Calculated properties

Calculations on the gas-phase dissociation Mo(EtCp)2H⁻ → Mo(EtCp)H + EtCp⁻ with ωB97M-V//ωB97X-D3(BJ) (remark: not checked against measurements; a ground state's spin is unsure) yield a reaction energy for dissociation at 0 K of 3.94 eV.
With ωB97M-V//ωB97X-D3(BJ), we obtain for Cl⁻ formation from gas-phase ZrCl(NH$_{2}$)$_{2}$⁻ by neutral loss of Zr(NH$_{2}$)$_{2}$ (remark: not checked against measurements; a ground state's spin is unsure; spin-contaminated) a reaction energy for dissociation at 0 K of 2.36 eV.
Calculations on the gas-phase dissociation Ti(OEt)3⁻ → Ti(OEt)2 + OEt⁻ with ωB97M-V//ωB97X-D3(BJ) (remark: not checked against measurements) yield a reaction energy for dissociation at 0 K of 3.11 eV.
Calculations on the gas-phase dissociation GaCl2(NMe2)⁻ → GaCl2⁻ + NMe2 with ωB97M-V//ωB97X-D3(BJ) (remark: not checked against measurements) yield a reaction energy for dissociation at 0 K of 1.21 eV.
Calculations on the gas-phase dissociation Mo(CO)(NH3)⁺ → Mo(CO) + NH3⁺ with ωB97M-V//ωB97X-D3(BJ) (remark: not checked against measurements) yield a reaction energy for dissociation at 0 K of 5.99 eV.
With ωB97M-V//ωB97X-D3(BJ), we obtain for the gas-phase dissociation PCl2(OtBu)⁺ → PCl(OtBu) + Cl⁺ (remark: not checked against measurements) a reaction energy for dissociation at 0 K of 7.66 eV.
With ωB97M-V//ωB97X-D3(BJ), we obtain for the gas-phase dissociation Ga(EtCp)Me2⁻ → Ga(EtCp)Me⁻ (rearranged) + CH3 (remark: not checked against measurements) a reaction energy for dissociation at 0 K of 1.58 eV.
With ωB97M-V//ωB97X-D3(BJ), we obtain for formation of the NH$_{2}$⁻ fragment ion from gas-phase TaCl$_{2}$(NH$_{2}$)⁻ by neutral loss of TaCl$_{2}$ (remark: not checked against measurements; a ground state's spin is unsure) a reaction energy for dissociation at 0 K of 4.72 eV.
Calculations on the gas-phase dissociation MoCp2(OH)2⁺ → MoCp(OH)2⁺ + Cp with ωB97M-V//ωB97X-D3(BJ) (remark: not checked against measurements; a ground state's spin is unsure) yield a reaction energy for dissociation at 0 K of 2.38 eV.
With ωB97M-V//ωB97X-D3(BJ), we obtain for the gas-phase dissociation SiMe3(tBu)⁺ → SiMe2(tBu)⁺ + CH3 (remark: not checked against measurements) a reaction energy for dissociation at 0 K of 1.69 eV.
Calculations on WO$_{2}$Cl⁺ formation from gaseous WO$_{2}$Cl$_{2}$⁺ by neutral loss of Cl with ωB97M-V//ωB97X-D3(BJ) (remark: not checked against measurements) yield a reaction energy for dissociation at 0 K of 2.65 eV.
With ωB97M-V//ωB97X-D3(BJ), we obtain for the gas-phase dissociation SnHEt3⁺ → SnEt3 + H⁺ (remark: not checked against measurements) a reaction energy for dissociation at 0 K of 8.47 eV.
With ωB97M-V//ωB97X-D3(BJ), we obtain for the gas-phase dissociation GeMe3I⁻ (in loosely held pieces) → GeMe2I + CH3⁻ (remark: not checked against measurements) a reaction energy for dissociation at 0 K of 3.47 eV.
With ωB97M-V//ωB97X-D3(BJ), we obtain for the gas-phase dissociation SiH3(iPr-amd)⁻ → SiH3 + iPr-amd⁻ (iPr-amd: N,N'-diisopropylacetamidinato) (remark: not checked against measurements; the ion is at best metastable; a dipole-bound anion wouldn't show in this basis) a reaction energy for dissociation at 0 K of 1.29 eV.
With ωB97M-V//ωB97X-D3(BJ), we obtain for the gas-phase dissociation Mo(allyl)(CO)⁻ → Mo(allyl)⁻ + CO (remark: not checked against measurements; a ground state's spin is unsure) a reaction energy for dissociation at 0 K of 1.68 eV.
With ωB97M-V//ωB97X-D3(BJ), we obtain for the gas-phase dissociation CHBrI2⁻ → CBrI2 + H⁻ (remark: not checked against measurements) a reaction energy for dissociation at 0 K of 4.58 eV.